Simulation summary

AlPt2Y [P63/mmc] by GAM -> DOS within ~0.2 eV of E_F 0.520 states/eV per atom
InPd6Ti [P4/mmm], neutral Ti_Pd defect (next to 8 Pd and 4 Ti), supercell of 32 atoms by r²SCAN -> avg. 1NN radial relaxation around the defect (+ outward, − inward) 0.001 Å, maximum displacement of a host atom from its unrelaxed position 0.144 Å